Computed values

Crystal & Symmetry & Theory & Result \\
\hline
Mg3GeO5 & P63mc & DFT-r2SCAN & bulk modulus B$_{0}$ 123 GPa \\
magnesium titanium oxide MgTi$_{2}$O$_{4}$ & No. 160 & Meep, on r2SCAN & WGP ER (λ = 248 nm) 5.9 dB; TM transmittance of the wire-grid polarizer at 248 nm 80 % \\